Crystal  Symmetry  Case  Method  Remark  γ_surf [J m-2]  experimental value
Ta2WTiC4  I-4m2  (100) surface, 11.0 Å film  HSE06 hybrid DFT  doubtful: it includes the strain energy of another functional's geometry  1.6  -
MgY2Ag  P4/mmm  (110) surface, 13.0 Å film  r2SCAN+SOC  doubtful: it includes the strain energy of another functional's geometry  1.1  -
tetragonal double perovskite strontium zinc tungstate  -  (100) facet, 5.5 Å thick film  DFT (PBEsol)  -  0.9  -
NaRaIrH6  F-43m  (110) surface, 5.6 Å film  r2SCAN meta-GGA  -  0.4  -
tetragonal Gd2AgZn  P4/mmm  (110) facet, 10.1 Å thick film  CHGNet 0.3.0 (machine-learned potential)  -  0.5  -
tetragonal CsAgBr2  P4/nmm  (001) facet, 10.1 Å thick film  DFT (PBEsol)  -  0.1  -
tetragonal ordered SrMg0.5Zn0.5  P4/mmm  (110) facet, 11.0 Å thick film  rev-vdW-DF2  doubtful: it includes the strain energy of another functional's geometry  0.6  -
hexagonal NbCoGe  P63mc  (11-20) facet, 4.0 Å thick film  r2SCAN meta-GGA  -  2.2  -
orthorhombic zinc telluride  Pmmn  (010) facet, 6.6 Å thick film  BEEF-vdW  -  0.2  ZnTe (F-43m): surface energy = 0.56 J/m² ((110) face, fracture energy, fracture experiments)
tetragonal magnesium tin nitride  I-42d  (110) facet, 5.1 Å thick film  r2SCAN meta-GGA  -  1.8  -
monoclinic GaAl2PSb2  Cm  (010) facet, 6.3 Å thick film  DFT-LDA  doubtful: it includes the strain energy of another functional's geometry  0.8  -
hexagonal TaRuGe  P-6m2  (11-20) facet, 10.6 Å thick film  DFT (PBEsol)  -  2.6  -
tetragonal Ni2Cu  I41/amd  (001) facet, 20.9 Å thick film  DFT (PBEsol)  -  2.3  -
RbCaSb  P4/nmm  (100) surface, 10.7 Å film  DFT (PBEsol)  -  0.4  -
Au4Si  C2221  (001) surface, 7.8 Å film  PET-OMAD-S (machine-learned potential)  -  0.8  -
monoclinic Tl2TiCl2Br4  C2/m  (001) facet, 11.7 Å thick film  r2SCAN meta-GGA  -  0.1  -